A7 antimony by PBE+D4 → computed band gap 0.00 eV [experimental value: Sb (amorphous): band gap = 0.1 eV]
ordered Hg0.5Cd0.5S [R3m, rhombohedral], constrained to the HgZnS2 lattice by HSE06@PBE → computed band gap 1.31 eV
KMgH3 (potassium magnesium hydride) [Pm-3m, cubic] by PBE+D3(BJ) → computed band gap 2.62 eV
Ba2SrAl3Ge3H3 [R3, rhombohedral] by PBE0@PBE (remark: doubtful: the k-points may have missed a band edge, or a crossing of bands) → computed band gap 1.79 eV